DFT results

r2SCAN+rVV10 gives YSnSe (space group I4/mmm, no. 139) an abs. cross section per particle volume (small sphere in water, 400–700 nm) of 17 μm²/μm³ and an abs. cross section per particle volume (small sphere in water, 700–1350 nm) of 6.6 μm²/μm³.